r²SCAN+rVV10 with HSE06 band edges run on I4/mmm La2O2Te(101) on Pnma MoO3(100) finished: valence offset (film less substrate) = 2.41 eV, conduction offset (film less substrate) = 1.82 eV